First-principles data

bixbyite In2O3 in Ia-3, Co on In's site, charge -1, spin 3/2, on the In site with 6 O at a mean 2.19 Å, about C2 symmetry, nucleus: In with 6 O at 2.11 to 2.25 Å, 3.83 Å from the atom with the most spin, mean of 2 alike / PBEsol on HSE06 geometries (remark: rough, as it's sensitive to the k-mesh; the isotropic part lacks core polarization) / isotropic hyperfine coupling constant a<sub>iso</sub> for ¹¹⁵In: 12.9 MHz / anisotropic ¹¹⁵In hyperfine interaction constant b (A∥ = a + 2b): 0.81 MHz